Computed values

According to r2SCAN, In3Al2Sb5 (space group Imm2) has a theoretical smallest direct gap of 0.744 eV.
According to HSE06+D3(BJ), ZrPt2Se4Te2 (space group P3m1) has a volume of 21.9 Å³ per atom.